We ran r2SCAN+rVV10+SOC on a neutral C-on-Si antisite (site 3 of 3) in ZrSi2C3 in Pmm2 (24-atom cell) and found that its calculated energy gap between occupied and unoccupied states is 0.000 eV. We ran LDA on neutral interstitial Hf in ordered HfSe₀.₅Te₁.₅ in P3̄m1, no. 164 (cell size N_atoms = 36) and found that its calculated energy gap between occupied and unoccupied states is 0.000 eV. We ran PBEsol on Sn substituting for P in BaAu2P4 in Fddd (1 in 16) (remark: doubtful: it relaxed to a cell whose proportions differ from the given one's by over 8%) and found that its calculated energy gap between occupied and unoccupied states is 0.000 eV. We ran PBEsol on Si substituting for In (next to 3 P and 1 Sb) in In₂Al₄P₃Sb₃ in P3m1, no. 156 (1 out of 8) (remark: doubtful: the moment doesn't fit the electron count, so bands are partly filled on this k-mesh) and found that its calculated energy gap between occupied and unoccupied states is 0.000 eV.